First-principles data

## reaction MoO2Cl2* + Si* → MoO2Cl* + SiCl* on Si-terminated tetragonal MoSi2(112)
optB88-vdW//rev-vdW-DF2 results
remark: this method puts whole depositions too far uphill; the surface itself rearranges
reaction energy at infinite separation of the adsorbed species: -0.38 eV

## densified a-SiO2, reaction Si-O + HF → Si-F + H-O of one molecule with one Si-O bond, at one 1.63 Å bond picked as typical, with the attacked Si bonded to 4 O, and the leaving O to 2 Si at an angle of 148° to the bond
r2SCAN on r2SCAN+rVV10 geometries results
remark: the same calculation in r2SCAN+rVV10 missed its lab check on reaction energies; the glass is a bond-switching model
overall reaction energy from the free gas molecule and guest-free glass to the product (negative if downhill): 0.48 eV